Calculations on Zn5CdSSe5 (Pm) with PBEsol yield a lowest optical phonon at the zone centre (negative if imaginary) of 38.54 cm⁻¹.
Calculations on Ga2AsSb (Cm) (-1.5% uniaxial strain along [100]) with r²SCAN yield a lowest optical phonon at the zone centre (negative if imaginary) of 48.64 cm⁻¹.